Calculations on an O atom (bonded to 1 In and 2 Ga; 3.56 Å from the defect) at an O vacancy holding two H (charge 0; as two H on metals; the missing O was bonded to 3 In and 1 Ga; nearest metals In at 1.9 Å, In at 2.1 Å, Ga at 2.4 Å, In at 2.5 Å and In at 3.9 Å) in non-crystalline In-Ga oxide of metal composition In:Ga = 1:1 with DFT (r2SCAN) (remark: such values missed their lab check; a learned potential made the glass) yield a ¹⁷O NMR quadrupolar coupling parameter C_Q of 4.92 MHz and a η (EFG) of 0.32.
With LAK on r²SCAN geometries, we obtain for an O atom (bonded to 3 Ga; 3.64 Å from the defect) at an O vacancy holding one H (charge +1; as H on metal; the missing O was bonded to 3 Ga; nearest metals Ga at 1.9 Å, Ga at 2.2 Å, Ga at 2.6 Å, Ga at 2.7 Å and Ga at 2.9 Å) in amorphous-phase Ga₂O₃ (remark: such values missed their lab check; a learned potential made the glass) a ¹⁷O NMR quadrupolar coupling parameter C_Q of 4.49 MHz.
With HSE06 on r²SCAN geometries, we obtain for an O atom (bonded to 1 In and 3 Zn; 2.95 Å from the defect) at interstitial H (charge +1; as a hydroxyl; nearest metals Zn at 2.4 Å, In at 2.6 Å, In at 2.7 Å, In at 2.7 Å and Zn at 3.0 Å) in amorphous In-Zn oxide (In:Zn = 2:1) (remark: such values missed their lab check; a learned potential made the glass; includes a lasting rearrangement of the glass) a ¹⁷O NMR quadrupolar coupling parameter C_Q of -2.25 MHz.
With HSE06 on r²SCAN geometries, we obtain for an O atom (bonded to 1 In and 2 Ga; 3.33 Å from the defect) at interstitial H (charge +1; as a hydroxyl; nearest metals Zn at 2.5 Å, Ga at 2.6 Å, In at 2.6 Å, Ga at 2.8 Å and Ga at 2.8 Å) in amorphous In-Ga-Zn-O (In:Ga:Zn = 1:4:1) (remark: such values missed their lab check; a learned potential made the glass; includes a lasting rearrangement of the glass) a ¹⁷O NMR quadrupolar coupling parameter C_Q of 5.03 MHz.
Calculations on an O atom (bonded to 1 In and 2 Ga; 3.45 Å from the defect) at interstitial H (charge +1; as a hydroxyl; nearest metals Ga at 2.4 Å, Ga at 2.6 Å, Ga at 2.9 Å, Ga at 2.9 Å and In at 3.1 Å) in non-crystalline In-Ga oxide of metal composition In:Ga = 1:5 with LAK on r²SCAN geometries (remark: such values missed their lab check; a learned potential made the glass; includes a lasting rearrangement of the glass) yield a ¹⁷O NMR quadrupolar coupling parameter C_Q of 5.46 MHz.
With HSE06 on r²SCAN geometries, we obtain for an O atom (bonded to 3 In and 1 Zn; 2.83 Å from the defect) at an O vacancy holding one H (charge +1; as H on metal; the missing O was bonded to 3 In; nearest metals In at 1.9 Å, In at 2.0 Å, In at 2.1 Å, Zn at 3.5 Å and In at 3.5 Å) in non-crystalline In-Zn oxide of metal composition In:Zn = 5:1 (remark: such values missed their lab check; a learned potential made the glass) a ¹⁷O NMR quadrupolar coupling parameter C_Q of 2.79 MHz.
With DFT (r2SCAN), we obtain for an O atom (bonded to 3 In; 3.92 Å from the defect) at an O vacancy holding one H (charge +1; as H on metal; the missing O was bonded to 2 In and 1 Ga; nearest metals Ga at 1.9 Å, In at 2.3 Å, In at 2.6 Å, In at 3.2 Å and In at 3.4 Å) in non-crystalline In-Ga oxide of metal composition In:Ga = 2:1 (remark: such values missed their lab check; a learned potential made the glass) a ¹⁷O NMR quadrupolar coupling parameter C_Q of 5.79 MHz and a η (EFG) of 0.37.
With DFT (r2SCAN), we obtain for an O atom (bonded to 1 In, 1 Ga and 2 Zn; 3.61 Å from the defect) at interstitial H (charge -1; as H on metal; nearest metals In at 1.8 Å, Zn at 2.4 Å, Zn at 2.5 Å, In at 2.8 Å and Zn at 3.0 Å) in amorphous In-Ga-Zn oxide (In:Ga:Zn = 2:1:3) (remark: such values missed their lab check; a learned potential made the glass; usually not the lowest form at this charge) a ¹⁷O NMR quadrupolar coupling parameter C_Q of -2.83 MHz and a η (EFG) of 0.31.
Calculations on an O atom (bonded to 3 In at 2.07 to 2.13 Å) in amorphous In-Ga-Zn-O (In:Ga:Zn = 4:1:1) (defect-free, quenched sample 6) with LAK on r²SCAN geometries (remark: such values missed their lab check; a learned potential made the glass) yield a ¹⁷O NMR quadrupolar coupling parameter C_Q of 4.54 MHz.
With LAK on r²SCAN geometries, we obtain for an O atom (bonded to 2 In and 1 Zn; 2.34 Å from the defect) at an O vacancy with one H 4.2 Å away (charge -1; as H on metal; the missing O was bonded to 2 In and 1 Zn; the metals nearest to the vacant site are In at 1.6 Å, In at 1.8 Å, Zn at 2.2 Å, Zn at 2.6 Å and In at 3.4 Å) in amorphous InGaZnO4 of low density (5.24 g/cm³) (remark: such values missed their lab check; a learned potential made the glass; metals trap two of the electrons, and in HSE06 such forms are almost never as stable as charge +1) a ¹⁷O NMR quadrupolar coupling parameter C_Q of 5.62 MHz.
With DFT (r2SCAN), we obtain for an O atom (bonded to 2 In and 2 Ga; to 2 In and 1 Ga without the defect; 3.15 Å from the defect) at interstitial H (charge -1; as a hydroxyl; nearest metals In at 2.6 Å, In at 2.6 Å, Ga at 2.7 Å, In at 2.7 Å and Ga at 3.0 Å) in amorphous In-Ga-Zn-O (In:Ga:Zn = 3:2:1) (remark: such values missed their lab check; a learned potential made the glass; it may ionize in a larger cell; metals trap two of the electrons, and in HSE06 such forms are almost never as stable as charge +1) a ¹⁷O NMR quadrupolar coupling parameter C_Q of -2.31 MHz and a η (EFG) of 0.89.
Calculations on an O atom (bonded to 2 Ga and 1 Zn; 3.51 Å from the defect) at interstitial H (charge -1; as H on metal; nearest metals In at 1.7 Å, Ga at 1.8 Å, Ga at 2.5 Å, Zn at 3.1 Å and Ga at 3.4 Å) in amorphous In-Ga-Zn-O (In:Ga:Zn = 1:2:1) with DFT (r2SCAN) (remark: such values missed their lab check; a learned potential made the glass; usually not the lowest form at this charge; includes a lasting rearrangement of the glass) yield a ¹⁷O NMR quadrupolar coupling parameter C_Q of 6.10 MHz and a η (EFG) of 0.40.
With LAK on r²SCAN geometries, we obtain for an O atom (bonded to 2 In and 1 Zn at 1.94 to 2.17 Å) in non-crystalline In-Zn oxide of metal composition In:Zn = 1:5 (defect-free, quenched sample 5) (remark: such values missed their lab check; a learned potential made the glass) a ¹⁷O NMR quadrupolar coupling parameter C_Q of 3.53 MHz.
Calculations on an O atom (bonded to 2 Ga and 1 Zn; 3.03 Å from the defect) at an O vacancy with one H 2.5 Å away (charge -1; as H on metal; the missing O was bonded to 1 Ga and 2 Zn; the metals nearest to the vacant site are Ga at 1.6 Å, Zn at 1.7 Å, Zn at 2.2 Å, Ga at 2.9 Å and Ga at 3.3 Å) in non-crystalline Ga-Zn oxide of metal composition Ga:Zn = 1:1 with DFT (r2SCAN) (remark: such values missed their lab check; a learned potential made the glass; metals trap two of the electrons) yield a ¹⁷O NMR quadrupolar coupling parameter C_Q of 5.25 MHz and a η (EFG) of 0.47.
With HSE06 on r²SCAN geometries, we obtain for an O atom (bonded to 4 Zn; 3.42 Å from the defect) at interstitial H (charge -1; as H on metal; nearest metals Zn at 1.7 Å, Zn at 1.8 Å, Zn at 2.8 Å, Zn at 3.3 Å and Zn at 3.4 Å) in non-crystalline Ga-Zn oxide of metal composition Ga:Zn = 1:5 (remark: such values missed their lab check; a learned potential made the glass; usually not the lowest form at this charge) a ¹⁷O NMR quadrupolar coupling parameter C_Q of -2.86 MHz.
With LAK on r²SCAN geometries, we obtain for an O atom (bonded to 3 In and 1 Ga at 1.86 to 2.41 Å) in amorphous In-Ga-Zn-O (In:Ga:Zn = 10:1:1) (defect-free, quenched sample 5) (remark: such values missed their lab check; a learned potential made the glass) a ¹⁷O NMR quadrupolar coupling parameter C_Q of 3.48 MHz.
With DFT (r2SCAN), we obtain for an O atom (bonded to 3 Ga; 3.89 Å from the defect) at an O vacancy holding one H (charge +1; as H on metal; the missing O was bonded to 2 Ga and 1 Zn; nearest metals Ga at 1.7 Å, Zn at 1.8 Å, Ga at 3.0 Å, Zn at 3.3 Å and Ga at 3.5 Å) in non-crystalline Ga-Zn oxide of metal composition Ga:Zn = 2:1 (remark: such values missed their lab check; a learned potential made the glass) a ¹⁷O NMR quadrupolar coupling parameter C_Q of 5.10 MHz and a η (EFG) of 0.64.
Calculations on an O atom (bonded to 1 In and 2 Ga at 1.85 to 2.22 Å) in non-crystalline In-Ga oxide of metal composition In:Ga = 1:2 (defect-free, quenched sample 8) with r²SCAN with semicore states (remark: such values missed their lab check; a learned potential made the glass) yield a ¹⁷O NMR quadrupolar coupling parameter C_Q of 5.71 MHz.
Calculations on an O atom (bonded to 2 Ga and 1 Zn; 1.67 Å from the defect) at interstitial H (charge +1; as a hydroxyl; nearest metals Ga at 2.5 Å, Ga at 2.6 Å, Ga at 2.6 Å, Zn at 2.7 Å and In at 2.8 Å) in amorphous In-Ga-Zn-O (In:Ga:Zn = 2:3:1) with LAK on r²SCAN geometries (remark: such values missed their lab check; a learned potential made the glass; the sign means little, as η is near 1) yield a ¹⁷O NMR quadrupolar coupling parameter C_Q of -4.23 MHz.
With LAK on r²SCAN geometries, we obtain for an O atom (bonded to 2 Ga and 1 Zn; 2.90 Å from the defect) at an O vacancy holding one H (charge -1; as H on metal; the missing O was bonded to 2 Ga and 2 Zn; nearest metals Zn at 1.8 Å, Zn at 2.2 Å, Ga at 2.7 Å, Ga at 3.1 Å and Ga at 3.4 Å) in amorphous In-Ga-Zn-O (In:Ga:Zn = 1:3:6) (remark: such values missed their lab check; a learned potential made the glass; it may ionize in a larger cell; metals trap two of the electrons, and in HSE06 such forms are almost never as stable as charge +1) a ¹⁷O NMR quadrupolar coupling parameter C_Q of 4.76 MHz.
With HSE06 on r²SCAN geometries, we obtain for an O atom (bonded to 2 In and 2 Zn; 3.21 Å from the defect) at interstitial H (charge -1; as a hydroxyl; nearest metals Zn at 2.4 Å, Zn at 2.4 Å, Zn at 2.7 Å, Zn at 2.8 Å and Zn at 2.9 Å) in non-crystalline In-Zn oxide of metal composition In:Zn = 1:3 (remark: such values missed their lab check; a learned potential made the glass; it may ionize in a larger cell; metals trap two of the electrons, and in HSE06 such forms are almost never as stable as charge +1; includes a lasting rearrangement of the glass) a ¹⁷O NMR quadrupolar coupling parameter C_Q of -2.27 MHz.
Calculations on an O atom (bonded to 3 In and 1 Ga; 2.95 Å from the defect) at interstitial H (charge +1; as a hydroxyl; nearest metals Ga at 2.2 Å, In at 2.6 Å, In at 2.6 Å, In at 2.7 Å and In at 2.7 Å) in amorphous In-Ga oxide (In:Ga = 3:1) with DFT (r2SCAN) (remark: such values missed their lab check; a learned potential made the glass) yield a ¹⁷O NMR quadrupolar coupling parameter C_Q of 3.17 MHz and a η (EFG) of 0.14.
With HSE06 on r²SCAN geometries, we obtain for an O atom (bonded to 2 In and 1 Ga; to 3 In and 1 Ga without the defect; 3.06 Å from the defect) at an O vacancy (charge 0; the missing O was bonded to 1 In and 2 Ga; nearest metals In at 1.4 Å, Ga at 1.8 Å, Ga at 2.3 Å, In at 3.5 Å and In at 3.5 Å) in amorphous In-Ga-Zn oxide (In:Ga:Zn = 3:1:1) (remark: such values missed their lab check; a learned potential made the glass; it may ionize in a larger cell) a ¹⁷O NMR quadrupolar coupling parameter C_Q of 4.24 MHz.
With LAK on r²SCAN geometries, we obtain for an O atom (bonded to 4 Ga at 1.89 to 2.04 Å) in non-crystalline Ga-Zn oxide of metal composition Ga:Zn = 5:1 (defect-free, quenched sample 8) (remark: such values missed their lab check; a learned potential made the glass) a ¹⁷O NMR quadrupolar coupling parameter C_Q of 1.58 MHz.
With DFT (r2SCAN), we obtain for an O atom (bonded to 1 In and 3 Zn; 3.49 Å from the defect) at interstitial H (charge +1; as a hydroxyl; nearest metals Zn at 2.4 Å, Zn at 2.6 Å, Ga at 2.6 Å, In at 2.8 Å and Ga at 2.8 Å) in amorphous In-Ga-Zn-O (In:Ga:Zn = 1:1:2) (remark: such values missed their lab check; a learned potential made the glass) a ¹⁷O NMR quadrupolar coupling parameter C_Q of 2.36 MHz and a η (EFG) of 0.51.
Calculations on an O atom (bonded to 1 Ga and 3 Zn; 3.12 Å from the defect) at an O vacancy (charge 0; the missing O was bonded to 1 In and 3 Zn; nearest metals Zn at 1.5 Å, Zn at 1.6 Å, Zn at 1.6 Å, In at 2.4 Å and Zn at 3.6 Å) in amorphous In-Ga-Zn-O (In:Ga:Zn = 1:1:4) with LAK on r²SCAN geometries (remark: such values missed their lab check; a learned potential made the glass) yield a ¹⁷O NMR quadrupolar coupling parameter C_Q of -2.09 MHz.
With HSE06 on r²SCAN geometries, we obtain for an O atom (bonded to 1 Ga and 2 Zn; 2.99 Å from the defect) at an O vacancy with one H 3.9 Å away (charge -1; as H on metal; the missing O was bonded to 1 Ga and 3 Zn; the metals nearest to the vacant site are Zn at 1.5 Å, Zn at 1.6 Å, Zn at 1.8 Å, Zn at 2.0 Å and Zn at 3.3 Å) in amorphous Ga-Zn oxide (Ga:Zn = 1:2) (remark: such values missed their lab check; a learned potential made the glass; metals trap two of the electrons, and in HSE06 such forms are almost never as stable as charge +1; the sign means little, as η is near 1) a ¹⁷O NMR quadrupolar coupling parameter C_Q of -4.07 MHz.
With DFT (r2SCAN), we obtain for an O atom (bonded to 4 In and 1 Zn; to 3 In and 1 Zn without the defect; 3.08 Å from the defect) at an O vacancy (charge 0; the missing O was bonded to 4 In; nearest metals In at 2.0 Å, In at 2.1 Å, In at 2.2 Å, In at 2.6 Å and Ga at 3.5 Å) in amorphous In-Ga-Zn-O (In:Ga:Zn = 3:1:2) (remark: such values missed their lab check; a learned potential made the glass; includes a lasting rearrangement of the glass) a ¹⁷O NMR quadrupolar coupling parameter C_Q of 2.97 MHz and a η (EFG) of 0.34.
Calculations on an O atom (bonded to 2 Ga and 2 Zn at 1.88 to 2.20 Å) in amorphous In-Ga-Zn-O (In:Ga:Zn = 2:1:2) (defect-free, quenched sample 7) with LAK on r²SCAN geometries (remark: such values missed their lab check; a learned potential made the glass) yield a ¹⁷O NMR quadrupolar coupling parameter C_Q of -3.97 MHz.
With DFT (r2SCAN), we obtain for an O atom (bonded to 1 In and 3 Zn; 2.50 Å from the defect) at an O vacancy (charge 0; the missing O was bonded to 5 Zn; nearest metals Zn at 1.7 Å, Zn at 1.8 Å, Zn at 2.0 Å, Zn at 2.1 Å and Zn at 2.5 Å) in non-crystalline In-Zn oxide of metal composition In:Zn = 1:2 (remark: such values missed their lab check; a learned potential made the glass; it may ionize in a larger cell) a ¹⁷O NMR quadrupolar coupling parameter C_Q of 1.79 MHz and a η (EFG) of 0.10.
With LAK on r²SCAN geometries, we obtain for an O atom (bonded to 3 In; to 3 In and 1 Zn without the defect; 2.91 Å from the defect) at interstitial H (charge -1; as a hydroxyl; nearest metals Zn at 2.4 Å, In at 2.7 Å, In at 2.8 Å, In at 2.8 Å and Ga at 3.4 Å) in amorphous In-Ga-Zn-O (In:Ga:Zn = 4:2:3) (remark: such values missed their lab check; a learned potential made the glass; it may ionize in a larger cell; metals trap two of the electrons, and in HSE06 such forms are almost never as stable as charge +1; includes a lasting rearrangement of the glass) a ¹⁷O NMR quadrupolar coupling parameter C_Q of 3.46 MHz.